KRb2Ag3O6 (C2/m), C2/m order with 33% unlike pairs / MACE-MPA-0 (machine-learned potential) / heat of formation -0.76 eV per atom
Mg5Sn3 (P4/mmm), on the lattice of Cd5Sn3 / r²SCAN / mean nearest-neighbour distance 3.220 Å / avg. NN distance at the Mg site (12 neighbors) 3.247 Å
Ge2 La1 Ta2 (I4/mmm) / rMS-RPBEl / atomic volume 20.5 A^3/atom
In1 La2 O6 Sc1 (P2$_{1}$/c), external pressure of 9 GPa / PBEsol / CBM effective mass 0.80 mₑ
Al1 Rh2 Ta1 (P4/mmm) / PET-MAD-S 1.6 (machine-learned potential) / B$_{0}$ 204 GPa
Co4 Mo1 Ni3 (I4/mmm), external pressure of 6 GPa / PBEsol / atomic volume 10.6 A^3/atom
Ca1 Na1 P1 (F$\bar{4}$3m) / PET-MAD-S 1.6 (machine-learned potential) / v$_{L}$ (polycrystal) 6.123 km s⁻¹ / polycrystalline transverse sound velocity 3.665 km s⁻¹ / Debye temperature derived from elastic moduli 409.2 K
Ca1 O3 Sb1 (R$\bar{3}$), sheared by +1.5% between the [11$\bar{2}$0] and [0001] axes / PBE0 / calculated smallest direct gap 3.784 eV / median photon energy hν for optical transitions 8.471 eV